Computed values

- Σ3 (55$\bar{7}$)/($\bar{1}$$\bar{1}$3)[1$\bar{1}$0] asymmetric tilt grain boundary in fcc Ir: PBEsol (remark: the same calculation in r2SCAN missed its lab check) grain boundary energy 1.525 J/m²